First-principles data

Q: What does rev-vdW-DF2 give for Rh(acac)3 adsorbed on Rh(111) precovered with 7.6 H per nm² (1.57 nm² cell, acac: acetylacetonate)?
A: The nearest-neighbour C_ads–Rh_surf distance is 2.16 Å, the nearest-neighbour O_ads–Rh_surf distance is 2.03 Å, the longest intra-adsorbate C-C bond length is 1.52 Å, the longest Rh–O bond in the adsorbed species is 2.07 Å and the longest C–O bond in the adsorbed species is 1.41 Å.